First-principles data

According to HSE06 ΔSCF, a C atom (bonded to 1 C at 1.53 Å and 3 Si at 1.94 to 1.99 Å; 1.7 Å from the defect's centre; 5.4 Å into the 4H-SiC from the interface) at a Si vacancy (charge +2; 5.3 Å into the 4H-SiC from the interface) in a stack of SiO2 on a 4H-SiC(11-20) substrate (remark: atoms' shifts narrowly missed their lab check; one small model of the interface; atoms move off their sites) has an EB(C 1s) − ⟨EB⟩(C 1s inside defect-free 4H-SiC) of 1.79 eV.
According to r2SCAN-D4//ωB97X-D3(BJ), the homogeneous gas reaction in which Hf(C2H5)2F2 and Zn(C2H5)2 swap ligands to yield Hf(C2H5)3F and Zn(C2H5)F (remark: not checked against measurements) has a heat of reaction ΔH at 298 K of 122.1 kJ/mol.
According to LAK on r2SCAN geometries, an H atom (neighbours Zn at 1.81 Å (which has 3 O), In at 1.93 Å (5 O); nearest O at 2.76 and 2.79 Å) at an O vacancy holding one H (charge +1; as H on metal; the missing O was bonded to 2 In and 2 Zn; nearest metals Zn at 1.7 Å, In at 2.0 Å, In at 2.6 Å, Zn at 2.8 Å and Zn at 3.0 Å) in amorphous indium gallium zinc oxide with an atomic ratio of In:Ga:Zn = 5:1:6 (remark: such values missed their lab check, which had only other elements; a learned potential made the glass) has a ²H quadrupole coupling constant C_Q of 0.059 MHz and a quadrupolar asymmetry parameter ηQ of 0.23.
According to r2SCAN, I bound to a monovacancy in Pt (platinum) (space group #225) (iodine with 12 Pt in its first coordination shell) (remark: run without spin, though r2SCAN would give the crystal moments) has a Bader charge on I of 0.63 e and a V_Bader(I) of 16.6 Å^3.
At the LAK on r2SCAN geometries level, an O atom (bonded to 1 In and 2 Ga; 3.82 Å from the defect) at an O vacancy holding one H (charge +1; as H on metal; the missing O was bonded to 1 Ga and 3 Zn; nearest metals Zn at 1.6 Å, Ga at 2.3 Å, Zn at 2.5 Å, Ga at 3.0 Å and Zn at 3.2 Å) in amorphous In-Ga-Zn oxide (In:Ga:Zn = 1:3:6) (remark: such values missed their lab check; a learned potential made the glass) shows a C_Q (e²qQ/h) of ¹⁷O of 4.50 MHz.
According to r2SCAN+rVV10, Si-doped wurtzite Al0.75Sc0.25N with Si on 6.25% of cation sites and charge-compensating vacancies on 2.08% of cation sites ((0001) thin film, +3% epitaxial strain, one Al32Sc12Si3N48 SQS supercell, lowest unconstrained path found for ferroelectric switching of 48 f.u.) has a transition-state volume per cation of 22.65 Å^3, a c/a (TS) of 1.444 and a calculated energy band gap (at the transition state) of 2.95 eV.
At the RPBE level, hydrogen at the coincidence-lattice interface between Cu(111) and the N-terminated (000-1) face of wurtzite-structure AlN (one impurity atom per 0.72 nm², near-coincidence match of 13:9 surface cells, in-plane rotation 13.9°, misfit accommodated by straining AlN -2.2% and -2.2%) (remark: the same calculation in r2SCAN missed its lab check; an idealized interface, with no sites tried inside the AlN; the cell's two interfaces act on each other across the thin layer; the fracture surfaces are metastable; the conductor would break within itself first) shows a change in ideal work of separation per segregant atom, Rice-Wang thermodynamic model, segregant on the Cu fracture surface (negative if embrittling) of 0.59 eV.
At the HSE06 level, the point defect Au_Zn in zinc-blende ZnS (space group #216) (minimum-energy configuration at every charge state) (remark: the spin is unsure; not checked against measurements) shows a (0/+) donor level above the valence band of 0.23 eV, a pressure coefficient of ε(+1/0) − EV of -14 meV/GPa and a ∂(E_CBM − ε(+1/0))/∂P of 77 meV/GPa.
According to r2SCAN, Mn on Al's site in rhombohedral LaAlO3 (space group R-3c) has a number of unpaired electrons in the +1 charge state of 3, a number of unpaired electrons in the 0 charge state of 4, a number of unpaired electrons in the -1 charge state of 5, a m_loc(Mn), q = +1, PAW-sphere projection of 2.73 μB, a m_loc(Mn), q = 0, PAW-sphere projection of 3.60 μB and a m_loc(Mn), q = -1, PAW-sphere projection of 4.41 μB.
At the RPBE on rescaled rev-vdW-DF2 geometries level, atomic Cl on the Al-terminated γ-TiAl(110) surface (indices of the four-atom cell, 1.5 Cl atoms/nm², most stable site) (remark: the same calculation in rev-vdW-DF2 missed its lab check on pure metals) shows a Cl adsorption energy, reference gaseous HCl minus one-half H2, negative = exothermic of -1.05 eV.
At the transition-state theory on PBEsol with r2SCAN+rVV10's prefactor level, a single V adatom on W(100) (remark: the same calculation in r2SCAN+rVV10 missed its lab check on barriers) shows a per-path rate constant for hopping in the lowest-barrier direction at 25 °C of 1.8e-10 s⁻¹, a per-path rate constant for hopping in the lowest-barrier direction at 100 °C of 6.5e-06 s⁻¹, a per-path rate constant for hopping in the lowest-barrier direction at 250 °C of 1.0 s⁻¹ and a per-path rate constant for hopping in the lowest-barrier direction at 400 °C of 760 s⁻¹.
At the binary-encounter-Bethe (BEB) theory on G0W0 levels//ωB97X-D3(BJ) level, gaseous La(iPr-fmd)2 (name: bis(N,N'-diisopropylformamidinato)lanthanum) (remark: not checked against measurements) shows a total electron-impact ionization cross section at 50 eV of 54.4 Å², a total electron-impact ionization cross section at 70 eV of 56.7 Å², a total electron-impact ionization cross section at 100 eV of 54.6 Å², a total electron-impact ionization cross section at 200 eV of 42.7 Å², a total electron-impact ionization cross section at 500 eV of 24.8 Å² and a total electron-impact ionization cross section at 1000 eV of 15.0 Å².
According to ωB97M-V/C-PCM//B3LYP-D4, the aqueous cleavage of the Si-O bond of Si-OH at a bridgehead of the cage Si(OSiH2O)3SiH (a cluster model of SiO2) by acid hydrolysis with H3O⁺ (3 further explicit waters, etchant at 1 mol/L, associative path) (remark: this method missed its lab check; the change with temperature is unreliable; probably too high, as the hydronium must stay beside the bond) has a log10 of the reaction rate per bond in 1/s from the Eyring equation at 80 °C with 1 M etchant of -1.8 and a log10 of the reaction rate per bond in 1/s from the Eyring equation at 160 °C with 1 M etchant of -1.0.
According to PW6B95-D3(BJ)//ωB97X-D3(BJ), the product complex of the gas-phase silylation MoHCp(CO)3 + SiH4 → MoH(SiH3)(CO)3 + CpH (singlet) (remark: not checked against measurements) has a H − H(separated reactants) at 298 K of 62.7 kJ/mol.
At the r2SCAN+rVV10 level, a free-standing (001) film of 6 cation layers cut from polar orthorhombic (Pca21) HfO2 (polar axis c, 1×2 cell, with 2 × (OH⁻ added on the positive face and H⁺ added on the negative face), doped with 1 Ta for Hf and 1 N for O per 52 Å² cell, dopants in the outermost cation layer at the polarization's negative face) (remark: not checked against measurements) shows an average change in bond vectors upon doping, cation layer 1 counted from the polarization-positive face of 0.00 Å, an average change in bond vectors upon doping, cation layer 2 counted from the polarization-positive face of 0.00 Å, an average change in bond vectors upon doping, cation layer 3 counted from the polarization-positive face of 0.00 Å, an average change in bond vectors upon doping, cation layer 4 counted from the polarization-positive face of 0.01 Å, an average change in bond vectors upon doping, cation layer 5 counted from the polarization-positive face of 0.05 Å and an average change in bond vectors upon doping, cation layer 6 counted from the polarization-positive face of 0.12 Å.
According to HSE06, V_Ga near the interface of HfO2 with the (0001) face of GaN (in GaN, 6.1 Å from interface 1 (GaN (0001), Ga face, against HfO2), 4 N neighbours) (remark: one site in one model; this method missed its lab check) has an isotropic N-14 hyperfine coupling constant of the atom with the largest spin density, charge state 0 of 12.1 MHz.